pristine Ir(111), ordered monolayer of the alkyne C6H10 (R-C≡CH → RCC* + ½ H2, R = butyl), packing density 3.93 molecules/nm², 1 per supercell | optB88-vdW on rev-vdW-DF2 geometries (remark: not checked against measurements; noisy by about 0.05 eV) | work function of the bare surface: 5.77 eV
pristine Ag(111), ordered monolayer of the thiol C6HF5S (R-SH → RS* + ½ H2, R = pentafluorophenyl), packing density 3.97 molecules/nm², 2 per supercell | optB88-vdW on rev-vdW-DF2 geometries (remark: not checked against measurements; noisy by about 0.05 eV) | work function of the bare surface: 4.81 eV